Simulation summary

## Ga6As [R-3m]
HSE06 results
calculated electronic band gap: 0.00 eV